Calculated properties

| Formula | System | Theory | Remark | Result |
|---|---|---|---|---|
| regular Si–Si bond near the Si(001)/SiO2 interface | 0.2 Å into the amorphous SiO2 from interface 2, total charge 0, reaction: Si-Si + NH3 → Si-NH2 + H-Si | r2SCAN + harmonic transition-state theory | one path at one site in one model; the bonds that change differ from those named; only H's modes are counted; no tunnelling; not checked against measurements | kf,H/kf,D at 125 °C 5.1; kf,H/kf,D at 400 °C 2.7; reverse H/D kinetic isotope effect at 125 °C 2.0; reverse H/D kinetic isotope effect at 400 °C 1.7 |
| SiO2/Si0.75Ge0.25(001) interface with the Si0.75Ge0.25 strained to Si | Si dangling bond (backed by two Si and one Ge, a model of the Pb1 centre) near the interface, 1.0 Å into the Si0.75Ge0.25 from interface 1, total charge 0, reaction: Si-H + HF → Si-F + H2 | r2SCAN + harmonic transition-state theory | one path at one site in one model; the reactants have a lower arrangement; only H's modes are counted; no tunnelling; not checked against measurements | kf,H/kf,D at 125 °C 3.0; kf,H/kf,D at 400 °C 2.2 |